| crystal | symmetry | system | theory | result | observed |
|---|---|---|---|---|---|
| gold bismuth telluride (AuBiTe) | No. 15 | under biaxial strain of +2.4% in the (001) plane | mBEEF | theoretical lowest direct band-gap energy E_dir 0.531 eV | - |
| Na2MgBr2Cl2 | I4/mmm | - | DD-RSH-CAM | theoretical lowest direct band-gap energy E_dir 7.089 eV | - |
| Co8P8Te5Se3 | P1 | - | rev-vdW-DF2+U | theoretical lowest direct band-gap energy E_dir 0.618 eV | - |
| In3AlGaPAs4 | C2 | - | PBE0-1/3 | theoretical lowest direct band-gap energy E_dir 2.139 eV | - |
| Al2Ge2O7 | No. 12 | at a pressure of 9 GPa | LDA | theoretical lowest direct band-gap energy E_dir 4.054 eV | - |
| cotunnite hafnia | - | +2% axial strain along [010] at fixed cross-section | GW (G0W0@HSE06) | theoretical lowest direct band-gap energy E_dir 5.399 eV; median optical transition energy 10.74 eV | unstrained HfO2 (phase not stated): smallest direct gap = 5.9 eV |
| sodium silver cobalt chloride (Na2AgCoCl6) | No. 164 | - | WC | theoretical lowest direct band-gap energy E_dir 0.956 eV | - |
| rubidium copper gold oxide (Rb4CuAu3O8) | No. 8 | at a pressure of 2 GPa | MN15 | theoretical lowest direct band-gap energy E_dir 4.483 eV | - |